Crystal; System; Method; Remark; Transition level below conduction band (+1/-1) [eV]; Transition level above valence band (+1/-1) [eV]
N on O's site in amorphous In-Ga-Zn oxide (In:Ga:Zn = 5:1:6); at an O site originally bonded to Zn at 2.02 Å, Zn at 2.03 Å, In at 2.17 Å, In at 2.19 Å; DD-PBE0; "a learned potential made the glass; not checked against measurements, and a related check on crystals missed; one site in one model"; 0.68; 2.17